We ran ωB97M-V//r2SCAN+rVV10 on the reaction O-H* + SiH4 → O-SiH3* + H2 (first ligand exchange) on hydroxylated α-cristobalite SiO2(101) with 4.9 single silanols per nm² (slab model with a 1.63 nm² lateral cell) (remark: r2SCAN+rVV10 missed its lab check on barriers) and found that its Ea from the adsorbed state is 1.76 eV, its saddle-point energy relative to the separated reactants is 1.52 eV, its activation energy of the reverse reaction starting from the adsorbed products is 2.46 eV and its energetic span δE, max(Ej − Ei) with state j after state i, desorption included is 1.76 eV.